| Formula | System | Functional | Remark | Vacuum level shift relative to the unmodified surface, referenced to the electrostatic potential deep in the slab [eV] |
|---|---|---|---|---|
| hydroxylated (0001) surface of α-quartz SiO₂, initially with 9.7 geminal silanol groups nm⁻², after adsorbing 5.6 HCl nm⁻² | lateral cell area of 1.44 nm² | rev-vdW-DF2//r2SCAN+rVV10 | - | 0.44 |
| (2×1) Si(100) with Cl on every dimer atom, one each, after 3.4 nm⁻² of the Cl is displaced by F | lateral cell area of 1.18 nm² | r2SCAN+rVV10 | this method missed its lab check on level shifts | 0.22 |
| hydroxylated monoclinic HfO2(001), with 7.6 bridging OH per nm², after replacing 3.8 OH per nm² by Cl | 1.05 nm² cell | HSE06//r2SCAN+rVV10 | - | 0.85 |
| initially bare Si0.5Ge0.5(100), with buckled dimers (p(2×2)), after adsorbing 3.3 F per nm² | 1.23 nm² cell | rev-vdW-DF2//r2SCAN+rVV10 | one random arrangement of the alloy; r2SCAN+rVV10 missed its lab check on level shifts | 0.74 |
| initially bare GaN(10-10), after adsorbing 1.0 HCl per nm² | 0.99 nm² cell | rev-vdW-DF2//r2SCAN+rVV10 | - | 0.42 |
| initially bare AlN(10-10), after replacing 4.3 N per nm² by 3 F each | 0.93 nm² cell | r2SCAN+rVV10 | a rebuilt layer, which a real surface needn't reach | 2.15 |
| surface of amorphous Al₂O₃, initially clean, with HCl adsorbed at an areal density of 5.4 nm⁻² | lateral cell area of 1.11 nm² | RPBE//r2SCAN+rVV10 | a rebuilt layer, which a real surface needn't reach; one patch of a glass that a learned potential made | 1.36 |
| (010)-oriented β-Ga₂O₃ with a hydroxylated surface (5.8 bridging and 5.8 terminal OH per nm²), treated with HF to an adsorbed density of 0.7 nm⁻² | lateral cell area of 1.37 nm² | rev-vdW-DF2//r2SCAN+rVV10 | - | 0.23 |
| hydroxylated rutile SnO2(110), with 4.7 terminal OH and 4.7 bridging OH per nm², after replacing 0.8 OH per nm² by Cl | 1.29 nm² cell | HSE06//r2SCAN+rVV10 | sensitive to the slab's thickness | 0.18 |